{"compound": "oxygen vacancy with an added hydrogen atom near the interface of orthorhombic Hf₀.₅Zr₀.₅O₂(100) deposited on amorphous Al₂O₃", "system": "in the amorphous Al₂O₃, 0.0 Å away from interface 1", "method": "HISS", "remark": "one site in one model; a metastable level in HSE06; the passivant doesn't stay bonded at the defect; its depth differs with its charge; the same calculation in HSE06 missed its lab check", "Fermi energy, from the orthorhombic Hf₀.₅Zr₀.₅O₂ VBM, at which charge states +3 and +2 are equally stable [eV]": 5.28, "Fermi energy, from the orthorhombic Hf₀.₅Zr₀.₅O₂ VBM, at which charge states +2 and +1 are equally stable [eV]": 2.47}
{"compound": "O_i near the o-Hf₀.₅Zr₀.₅O₂(100)/a-SiO₂ interface", "system": "1.2 Å past interface 1 into the amorphous SiO₂, for q = +2 bound to 1 O + 1 Si, for q = -2 bound to 1 Hf + 1 Si", "method": "r2SCAN", "remark": "one site in one model; one charge is only metastable; includes a wider rearrangement of the stack; the defect moves or rebonds away from this site; its depth differs with its charge; the same calculation in HSE06 missed its lab check", "Fermi energy, from the orthorhombic Hf₀.₅Zr₀.₅O₂ VBM, at which charge states +2 and +1 are equally stable [eV]": -0.12}